Calculations on O vacancy in SrLaAlZrO6 (R3) with r²SCAN, against HSE06's band edges yield an E_C − E_D of the O vacancy of 1.54 eV, an acceptor level above the VBM of 5.11 eV and an ionisation energy of the defect's deepest level with respect to the closer band edge of 2.14 eV.

Calculations on an oxygen vacancy in yttrium zirconate pyrochlore with r²SCAN, against HSE06's band edges yield an E_C − E_D of the O vacancy of 1.12 eV and an ionisation energy of the defect's deepest level with respect to the closer band edge of 1.18 eV.

Calculations on O vacancy in reidite (ZrSiO4) (I41/a) with r²SCAN, against HSE06's band edges yield an E_C − E_D of the O vacancy of 2.21 eV, an ionisation energy of the defect's deepest level with respect to the closer band edge of 2.21 eV and an acceptor level above the VBM of 5.28 eV.

Calculations on an oxygen vacancy in tetragonal magnesium orthotitanate with r²SCAN, against HSE06's band edges yield an E_C − E_D of the O vacancy of 1.16 eV and an ionisation energy of the defect's deepest level with respect to the closer band edge of 1.49 eV.